Simulation summary

formula, space group, system, theory, remark, result
Hf₂N₂S, I4/mmm, -, DFT-HSE06, without LO-TO splitting, top zone-centre optical mode 667 cm⁻¹
TaNbFe, Imma, -, HISS, -, calculated band gap Eg 0.0 eV
Hf₂C, P3̄m1, in the Ta₂C lattice, DFT-PBEsol, -, density of electronic states g(E) within roughly 0.2 eV on either side of the Fermi level 0.546 states/eV per atom; mean Fermi speed 3.594 10⁵ m/s
Fr2KYI6, Fm-3m, -, DFT (LDA), -, enthalpy of formation -1.8 eV atom⁻¹
V₂Mo₃, Fmmm, -, DFT-PBEsol, -, density of electronic states g(E) within roughly 0.4 eV on either side of the Fermi level 0.641 states/eV per atom; maximum zone-centre vibrational frequency of the computational cell 306.6 cm⁻¹
GeSb₂Se₂Te₂, R3̄m, +1% equibiaxial strain in (101̄0), DFT-r2SCAN, -, cell parameter a 4.140 Å; c-axis length 38.79 Å; density 6.254 g/cm³; mean NN distance 2.903 Å; shortest Se nearest-neighbour distance 2.811 Å; longest Se–neighbour distance in the first coordination sphere 3.155 Å
LaRhSn3, I4mm, -, DFT-r2SCAN, -, density of electronic states g(E) within roughly 0.2 eV on either side of the Fermi level 0.341 states/eV per atom
CaCu₂SeS, C2/m, -, DFT-r2SCAN, -, electron effective mass 0.19 m_e